compound	system	method	contrib. of named motion to band [%]
(101) surface of α-cristobalite SiO₂ with 4.9 Q³ silanols/nm²	band of the torsion of OH bonded to B (mixed with the torsion of OH bonded to Si; the higher in wavenumber of 2 such; one mode per cell) at the reacting site before the step B-O-H* + Hf(NMe2)4 → B-O-Hf(NMe2)3* + HNMe2 (earlier: BCl3 binds at O-H and loses Cl as HCl, then H2O replaces the grafted group's Cl with OH, releasing HCl (twice)), simulation cell of 1.6 nm²	r2SCAN+rVV10	44